Formula  Case  Theory  Remark  Result
gaseous RuBr3  name: ruthenium tribromide  ωB97M-V//ωB97X-D3(BJ)  -  Ru 4d character of the orbital vacated on vertical ionization 83 %; Ru 5s character of the orbital vacated on vertical ionization 9 %; Br 4p character of the orbital vacated on vertical ionization 8 %; root-mean-square radius of the orbital emptied on vertical ionisation 1.2 Å
gaseous Ru(MeCp)(NH2)  name: amido(methylcyclopentadienyl)ruthenium  ωB97M-V//ωB97X-D3(BJ)  -  Ru 4d character of the orbital vacated on vertical ionization 78 %; C 2p character of the orbital vacated on vertical ionization 12 %; N 2p character of the orbital vacated on vertical ionization 9 %; root-mean-square radius of the orbital emptied on vertical ionisation 1.4 Å
gaseous RuCp(allyl)  name: (allyl)(cyclopentadienyl)ruthenium  ωB97M-V//ωB97X-D3(BJ)  -  Ru 4d character of the orbital vacated on vertical ionization 72 %; C 2p character of the orbital vacated on vertical ionization 26 %; root-mean-square radius of the orbital emptied on vertical ionisation 1.5 Å
gaseous RuCp(CO)  name: carbonyl(cyclopentadienyl)ruthenium  ωB97M-V//ωB97X-D3(BJ)  -  Ru 4d character of the orbital vacated on vertical ionization 52 %; C 2p character of the orbital vacated on vertical ionization 41 %; O 2p character of the orbital vacated on vertical ionization 4 %; root-mean-square radius of the orbital emptied on vertical ionisation 1.8 Å
gaseous RuH2Cl  name: chlorodihydridoruthenium  ωB97M-V//ωB97X-D3(BJ)  a species has a lower, rearranged form  Ru 4d character of the orbital vacated on vertical ionization 78 %; Cl 3p character of the orbital vacated on vertical ionization 17 %; root-mean-square radius of the orbital emptied on vertical ionisation 1.4 Å
gaseous Ru(CO)2(NH3)  name: amminedicarbonylruthenium  ωB97M-V//ωB97X-D3(BJ)  -  Ru 4d character of the orbital vacated on vertical ionization 78 %; Ru 5s character of the orbital vacated on vertical ionization 18 %; root-mean-square radius of the orbital emptied on vertical ionisation 1.3 Å
gaseous RuMe  name: methylruthenium  ωB97M-V//ωB97X-D3(BJ)  -  Ru 4d character of the orbital vacated on vertical ionization 97 %; root-mean-square radius of the orbital emptied on vertical ionisation 1.1 Å
gaseous RuO2F2  name: difluorodioxoruthenium  ωB97M-V//ωB97X-D3(BJ)  -  Ru 4d character of the orbital vacated on vertical ionization 53 %; F 2p character of the orbital vacated on vertical ionization 22 %; O 2p character of the orbital vacated on vertical ionization 22 %; root-mean-square radius of the orbital emptied on vertical ionisation 1.4 Å
gaseous RuI3  name: ruthenium triiodide  ωB97M-V//ωB97X-D3(BJ)  -  Ru 4d character of the orbital vacated on vertical ionization 85 %; Ru 5s character of the orbital vacated on vertical ionization 8 %; I 5p character of the orbital vacated on vertical ionization 6 %; root-mean-square radius of the orbital emptied on vertical ionisation 1.2 Å
gaseous Ru(CO)2(PMe3)  name: dicarbonyl(trimethylphosphine)ruthenium  ωB97M-V//ωB97X-D3(BJ)  -  Ru 4d character of the orbital vacated on vertical ionization 80 %; Ru 5s character of the orbital vacated on vertical ionization 16 %; root-mean-square radius of the orbital emptied on vertical ionisation 1.3 Å
gaseous RuCpCl(CO)2  name: dicarbonylchloro(cyclopentadienyl)ruthenium  ωB97M-V//ωB97X-D3(BJ)  -  Ru 4d character of the orbital vacated on vertical ionization 48 %; Cl 3p character of the orbital vacated on vertical ionization 32 %; C 2p character of the orbital vacated on vertical ionization 15 %; root-mean-square radius of the orbital emptied on vertical ionisation 1.8 Å
gaseous Ru(EtCp)(dmpd)  name: (2,4-dimethylpentadienyl)(ethylcyclopentadienyl)ruthenium (DER)  ωB97M-V//ωB97X-D3(BJ)  -  Ru 4d character of the orbital vacated on vertical ionization 77 %; C 2p character of the orbital vacated on vertical ionization 18 %; root-mean-square radius of the orbital emptied on vertical ionisation 1.5 Å
gaseous RuCl4  name: ruthenium tetrachloride  ωB97M-V//ωB97X-D3(BJ)  a ground state's spin is unsure  Ru 4d character of the orbital vacated on vertical ionization 55 %; Cl 3p character of the orbital vacated on vertical ionization 44 %; root-mean-square radius of the orbital emptied on vertical ionisation 1.8 Å
gaseous Ru(O2CH)2  name: bis(formato)ruthenium  ωB97M-V//ωB97X-D3(BJ)  -  Ru 4d character of the orbital vacated on vertical ionization 91 %; C 2p character of the orbital vacated on vertical ionization 6 %; root-mean-square radius of the orbital emptied on vertical ionisation 1.2 Å
gaseous RuOBr  name: bromooxoruthenium  ωB97M-V//ωB97X-D3(BJ)  a ground state's spin is unsure; lacks the spin-orbit correction  Ru 4d character of the orbital vacated on vertical ionization 43 %; O 2p character of the orbital vacated on vertical ionization 25 %; Ru 5s character of the orbital vacated on vertical ionization 21 %; Br 4p character of the orbital vacated on vertical ionization 7 %; residual weight of the vertically ionized orbital after projecting out the occupied free-atom shells 5 %; root-mean-square radius of the orbital emptied on vertical ionisation 1.5 Å
gaseous Ru(C2H4)(CO)  name: carbonyl(ethylene)ruthenium  ωB97M-V//ωB97X-D3(BJ)  a ground state's spin is unsure  Ru 4d character of the orbital vacated on vertical ionization 90 %; Ru 5s character of the orbital vacated on vertical ionization 4 %; root-mean-square radius of the orbital emptied on vertical ionisation 1.2 Å